At the PBE+D3(BJ) level, W<sub>4</sub>As<sub>3</sub>Te<sub>2</sub>Cl<sub>3</sub> (space group Pm) shows a mean Cl-site bond distance (CN = 3) of 2.667 Å.